Simulation summary

Calculations on one impact of a neutral 5 eV H atom on HfO₂(-111) (monoclinic, clean surface) (0 K slab, normal-incidence trajectory whose line lies 0.80 Å from O 1.2 Å under the top and 1.59 Å from Hf 1.2 Å under the top) with r2SCAN molecular dynamics (remark: the total energy wasn't well conserved; one trajectory, not a mean) yield a highest recoil energy among the slab's oxygen atoms of 0.30 eV and a highest recoil energy among the slab's hafnium atoms of 0.09 eV.